According to spin-polarized r²SCAN+rVV10 on geometries relaxed without spin, an orthorhombic (Pca2_1) Hf0.5Zr0.5O2(001) ferroelectric capacitor with Ti-terminated TiN(111) electrodes at zero bias (8 cation planes thick, ordered alloy, rock-salt TiN strained to fit the film, abrupt single-domain model, polarization counted from cubic fluorite, with Ta in place of all the outermost cations and 1/2 O added for each outermost cation at its top interface, polarized away from the top interface) (remark: the same calculation in HSE06 missed its lab check; the film became distorted at an interface) has an electron barrier height for polarization directed away from the interface of 1.30 eV, an electron Schottky barrier height with polarization pointing toward the interface of 0.37 eV, a hole injection barrier at the electrode from which the polarization points away of 3.27 eV and a hole barrier Φ_h at the interface with positive bound polarization charge of 4.21 eV.
According to PBEsol with a finer k-mesh on r²SCAN+rVV10 geometries, a ferroelectric Pca2_1 Hf0.5Zr0.5O2(001) film sandwiched between Mo(110) electrodes under short-circuit conditions (8 cation planes thick, ordered alloy, bcc Mo strained to fit the film, abrupt single-domain model, polarization counted from cubic fluorite, with W in place of all the outermost cations and 1 O added for each outermost cation at its top interface, polarized toward the top interface) (remark: the same calculation in HSE06 missed its lab check) has an electron Schottky barrier height with polarization pointing toward the interface of 1.31 eV.